| crystal | symmetry | functional | result |
|---|---|---|---|
| Al₄BaS₇ | #31 | r2SCAN | √⟨u²⟩ per Cartesian component for Ba at 0 K 0.052 Å; √⟨u²⟩ per Cartesian component for Al at 0 K 0.052 Å; √⟨u²⟩ per Cartesian component for S at 0 K 0.055 Å |
| GdFeO3-type bismuth manganite | - | r2SCAN+U | √⟨u²⟩ per Cartesian component for Bi at 0 K 0.033 Å; √⟨u²⟩ per Cartesian component for Mn at 0 K 0.038 Å; √⟨u²⟩ per Cartesian component for O at 0 K 0.061 Å |
| zirconium thallium carbide MAX phase | - | r2SCAN | √⟨u²⟩ per Cartesian component for Zr at 0 K 0.033 Å; √⟨u²⟩ per Cartesian component for Tl at 0 K 0.034 Å; √⟨u²⟩ per Cartesian component for C at 0 K 0.054 Å |
| fcc cobalt | - | r2SCAN | √⟨u²⟩ per Cartesian component for Co at 0 K 0.038 Å |
| alpha-cristobalite BeF2 | P41212 | r2SCAN | √⟨u²⟩ per Cartesian component for Be at 0 K 0.064 Å; √⟨u²⟩ per Cartesian component for F at 0 K 0.070 Å |
| BaCdP₂O₇ (barium cadmium pyrophosphate) | #2 | r2SCAN | √⟨u²⟩ per Cartesian component for Ba at 0 K 0.039 Å; √⟨u²⟩ per Cartesian component for Cd at 0 K 0.042 Å; √⟨u²⟩ per Cartesian component for P at 0 K 0.042 Å; √⟨u²⟩ per Cartesian component for O at 0 K 0.060 Å |
| CoSO₄ (cobalt(II) sulfate) | #63 | r2SCAN+U | √⟨u²⟩ per Cartesian component for Co at 0 K 0.043 Å; √⟨u²⟩ per Cartesian component for S at 0 K 0.040 Å; √⟨u²⟩ per Cartesian component for O at 0 K 0.058 Å |
| Sn₂Na₅ | #166 | r2SCAN | √⟨u²⟩ per Cartesian component for Na at 0 K 0.085 Å; √⟨u²⟩ per Cartesian component for Sn at 0 K 0.049 Å |
| Zn(AsF₆)₂ (zinc hexafluoroarsenate) | #2 | r2SCAN+rVV10 | √⟨u²⟩ per Cartesian component for Zn at 0 K 0.045 Å; √⟨u²⟩ per Cartesian component for As at 0 K 0.039 Å; √⟨u²⟩ per Cartesian component for F at 0 K 0.064 Å |
| cryolite-type sodium yttrium chloride | - | r2SCAN+rVV10 | √⟨u²⟩ per Cartesian component for Na at 0 K 0.082 Å; √⟨u²⟩ per Cartesian component for Y at 0 K 0.045 Å; √⟨u²⟩ per Cartesian component for Cl at 0 K 0.068 Å |
| Y5Ir3 | P4/ncc | r2SCAN | √⟨u²⟩ per Cartesian component for Y at 0 K 0.041 Å; √⟨u²⟩ per Cartesian component for Ir at 0 K 0.035 Å |
| TlBS₃ | #14 | r2SCAN | √⟨u²⟩ per Cartesian component for Tl at 0 K 0.053 Å; √⟨u²⟩ per Cartesian component for B at 0 K 0.061 Å; √⟨u²⟩ per Cartesian component for S at 0 K 0.058 Å |